First-principles data

HSE06 on r2SCAN geometries run on amorphous In-Ga-Zn-O (In:Ga:Zn = 10:1:1), In atom (bonded to 6 O; to 5 O without the defect; 4.00 Å from the defect) at an O vacancy holding two H (charge 0; as two H on metals; the missing O was bonded to 3 In and 1 Ga; nearest metals Ga at 1.8 Å, In at 2.3 Å, In at 2.4 Å, In at 2.5 Å and In at 3.6 Å) (remark: such values missed their lab check, which had only other elements; a learned potential made the glass; includes a lasting rearrangement of the glass) finished: QCC C_Q for In-115 = 119 MHz